DFT results

compound	symmetry	system	functional	theoretical band gap [eV]
GdNiBi2	P4/nmm, tetragonal	-	DFT (PBEsol)	0.0
C10H22	P-1	at 0.5 GPa	HSE06+D3	8.2
In3AuAl3Ge2	P-62m, hexagonal	-1.2% (10-10) biaxial strain	DFT (PBEsol)	0.0
MgAl2SnO6	P-3m1, trigonal	external pressure of 3 GPa	r2SCANh	1.6
TaW3Cu2	Cmmm, orthorhombic	-3% [010] uniaxial strain	hybrid DFT (HSE06)	0.0
C32H16B2Co2O8	P-1, triclinic	-	hybrid DFT (HSE06)	2.7
La12Sn3Al	P4/mmm, tetragonal	lattice parameters set to La12Zn3Al values	HSE12+SOC	0.0
Sc6ZrTa	Pmm2, orthorhombic	-	SOGGA11	0.0
TcCuF6	R-3, rhombohedral	+0.75% (0001) biaxial strain	DFT (PBEsol)	0.0
PdNi7Ge4	P-3m1, trigonal	-	HISS	0.0
IrAl8	I4/mmm, tetragonal	external pressure of 5 GPa	DFT-LDA	0.0
Pb2Te5	C2/m	-	hybrid DFT (HSE06)	0.8